Calculated properties

compound	space group	theory	result
Be12Ta	I4/mmm	SevenNet-0 (machine-learned potential)	E_f -0.15 eV per atom
HfZr2O6	C2	DFT (PBE)	average nearest-neighbor distance at the 4-coordinate Zr site 1.969 Å